Computed values

CuOPdSb (P4/nmm) | MACE-MPA-0 (machine-learned potential) | formation energy -0.4 eV atom⁻¹
AuHf3Pt2 (P4/mmm) | DFT (PBEsol) | formation energy -0.8 eV atom⁻¹
BiLiSr (I4_1md) | r2SCAN meta-GGA | formation energy -0.9 eV atom⁻¹
AlCaCl2F4In (C2) | HSE06 hybrid DFT | formation energy -2.9 eV atom⁻¹
AlCu3Sr2 (Cm) | N12 | formation energy 0.0 eV atom⁻¹
AlLuO3 (P2_1/m) | HSE06 hybrid DFT | formation energy -3.4 eV atom⁻¹
Cs2O2Zn (I4/mmm) | PBEsol+D3(BJ) | formation energy -1.5 eV atom⁻¹
AlGa7 (P-6m2) | r2SCAN meta-GGA | formation energy 0.2 eV atom⁻¹
AgBr6Cu (P312) | HSE06 hybrid DFT | formation energy 0.0 eV atom⁻¹
Nb4Ru (R-3m) | MS0 | formation energy -0.2 eV atom⁻¹
RuTa2Ti (Immm) | r2SCAN+rVV10 | formation energy -0.4 eV atom⁻¹
FH4Li5 (C2/m) | HSE06 hybrid DFT | formation energy -1.0 eV atom⁻¹
Ir3MoTi4 (P4/mmm) | rVV10 (remark: doubtful: it includes the strain energy of another functional's geometry) | formation energy -0.7 eV atom⁻¹
BFTe (R3m) | RPA@r2SCAN | formation energy -1.1 eV atom⁻¹
AgLaSn (I4/mmm) | SevenNet-0 (machine-learned potential) | formation energy -0.5 eV atom⁻¹
C5Si4Ti (I-4) | DFT (PBEsol) | formation energy -0.2 eV atom⁻¹